First-principles data

According to rVV10, Mn2Rh3Ge [P-3m1] has a magnetic moment per atom of 1.50 μB/atom.

According to DFT-LDA, WTiIr2O8 [Cmm2] (+0.5% biaxial strain in the (100) plane) has a cell volume per atom of 10.6 Å3/atom.

At the HSE level, LiIn2Se3I [Cm] shows a cell volume per atom of 30.8 Å3/atom.

According to HSE, AgIn2BiSe2 [I-4m2] has a calculated bandgap of 0.00 eV.

At the r²SCAN level, Pt3Ag5 [R-3m] shows a formation energy per atom of -0.05 eV/atom.

According to GGA-PBEsol, Cr3Rh13 [Amm2] (at 16 GPa) (remark: doubtful) has a length of lattice vector a of 7.341 Å, a lattice constant b of 7.362 Å, a length of lattice vector c of 7.405 Å, a calculated density of 12.40 g cm⁻³, an avg. NN distance r_NN of 2.544 Å and a minimum distance from Rh to its nearest neighbors of 2.511 Å.

At the PBEsol+D3 level, Zn2SSe [P-4m2] shows a calculated bandgap of 1.49 eV.

At the r²SCAN level, NaBrF2 [R-3m] (remark: doubtful: two programs disagree under PBEsol) shows a refractive index at 193 nm of 2.562 and an extinction coefficient k at 193 nm of 1.733.

At the HSE level, Pb3SnHgSe5 [R3m] shows a calculated bandgap of 0.67 eV.

According to HSE, MoMnTe4 [P-3m1] has a largest atomic spin magnetic moment of 3.897 μB.

According to GGA-PBEsol, Co2SiGe [Cm] (+0.8% uniaxial strain along [001]) has a DOS within ~0.2 eV of E_F of 0.537 states/eV per atom, an E_strain of 0.677 meV atom⁻¹ and a uniaxial stress (+ tensile, − compressive) of 2.354 GPa.

At the r²SCAN+D3(BJ) level, C6H11NO5 [P1] (+0.5% uniaxial strain along [010]) shows a length of lattice vector a of 5.382 Å, a lattice constant b of 5.818 Å, a length of lattice vector c of 6.499 Å, a calculated density of 1.612 g cm⁻³, an avg. NN distance r_NN of 1.078 Å and a minimum distance from N to its nearest neighbors of 1.036 Å.

According to MACE-MPA-0 (machine-learned potential), CrCo5 [Cmmm] has a bulk modulus of 202 GPa.

At the r²SCAN level, Mn2IrRh2PtAl2 [P-4m2] shows a transverse acoustic velocity v_T in polycrystalline form of 3.058 km s⁻¹ and an elastic Debye temperature θ_D of 422.7 K.

According to HSE, Ti3In [P4/mmm] (remark: doubtful: the cell is unstable against strain in DFT) has a Voigt–Reuss–Hill shear modulus of 57.24 GPa, a VRH-averaged elastic modulus E of 148.1 GPa, a C11 of 164.6 GPa, a C12 of 96.78 GPa, a C13 of 106.7 GPa and a C33 of 130.6 GPa.

At the SevenNet-0 (machine-learned potential) level, Sr2Ag2SeTeF2 [Cm] shows a transverse acoustic velocity v_T in polycrystalline form of 1.613 km s⁻¹ and an elastic Debye temperature θ_D of 192.7 K.

At the r²SCAN level, ordered SnS0.2Se0.8 [C2/m] shows a formation energy per atom of -0.40 eV/atom.

At the PET-OMat-S (machine-learned potential) level, Cs2UI6 [P-3m1] shows a C11 of 13.22 GPa, a C12 of 4.42 GPa, a C13 of 1.05 GPa, a C33 of 5.52 GPa and a C44 of -0.12 GPa.

At the r²SCAN level, YGe3O6H3 [R3m] shows an electron effective mass m* of 0.85 m_e.

At the r²SCAN level, Be4FeGe [F-43m] shows a cell volume per atom of 8.7 Å3/atom.

According to DFT-LDA, HfSn4Se10 [P-3m1] (-1% biaxial strain in the (0001) plane) has an electron effective mass m* of 0.42 m_e.

At the PET-MAD-S 1.6 (machine-learned potential) level, MgCd3S2Se2 [R3m] (+1% biaxial strain in the (0001) plane) shows a cell volume per atom of 21.2 Å3/atom.

According to BEEF-vdW, Ru6Co6CuNi3 [Fmm2] has a magnetic moment per atom of 0.76 μB/atom.

At the r²SCAN level, Ta3Co2Cu [P4/mmm] shows a cell volume per atom of 14.1 Å3/atom.